Computed values

* single Zr atom on unsupported graphene with a six-carbon hole (one ring) functionalized with F, one per rim atom on all 6 rim atoms, activated state for permeation through the membrane: r2SCAN+rVV10 (remark: the spin state depends on the k-mesh) Hirshfeld spin population of Zr, N↑ − N↓ 1.17 μB, N↑ − N↓ 2 μB